Calculated properties

DFT (PBEsol) gives GaAl4AsSb4 (Imm2) (at 2 GPa) a V/N of 27.0 Å^3/atom.
optB88-vdW gives BaZn2O3 (barium zinc oxide) (Immm) a V/N of 13.6 Å^3/atom.
HSE06 hybrid DFT predicts that Au2CuSb (gold copper antimonide) (P4/mmm) (keeping the Au2CuBi lattice) has an average Fermi velocity of 9.541 10⁵ m/s.
TASK gives hafnium triselenide (HfSe3) (P21/m) ((001)-plane biaxial strain: -3%, cell clamped out of plane) an optical transition energy (median) of 4.686 eV.
optB88-vdW predicts that intermetallic Sc3Hf2TaCo6 (Cmmm) (keeping the Sc3Hf2TaIr6 lattice) has a DOS within ~0.4 eV of E_F of 0.946 states/eV per atom, a spin polarization near E_F of 4.31 % and a highest spin moment of any atom of 0.409 μB.
CHGNet 0.3.0 (machine-learned potential) gives intermetallic Pt4MgGa5 (Cm) (+2% uniaxial strain parallel to [001]) (remark: doubtful: it relaxed to a cell whose proportions differ from the given one's by over 8%) a V/N of 17.2 Å^3/atom.
DFT-LDA predicts that CaZnSi (P63/mmc) has a DOS within ~0.2 eV of E_F of 0.268 states/eV per atom.
r2SCAN meta-GGA gives vanadium monoxide (VO) (P-62m) (remark: doubtful: the run may have ended in a false, metastable or unconverged electronic or spin state) a DOS within ~0.2 eV of E_F of 0.741 states/eV per atom, a spin polarization near E_F of 83.95 % and a highest spin moment of any atom of 1.054 μB.